DFT-r2SCAN gives rhombohedral Ba6RhPtAu2 in R3 an average Bader volume of Ba of 36.7 Å^3, an average Bader volume of Rh of 44.6 Å^3, an average Bader volume of Pt of 45.4 Å^3 and an average Bader volume of Au of 48.2 Å^3. DFT-r2SCAN predicts that orthorhombic MgCN2 in Pnma has a second-order elastic constant C11 of 179 GPa, a second-order elastic constant C12 of 43.5 GPa, a second-order elastic constant C13 of 52.9 GPa, a second-order elastic constant C22 of 159 GPa, a second-order elastic constant C23 of 49.5 GPa and a second-order elastic constant C33 of 179 GPa.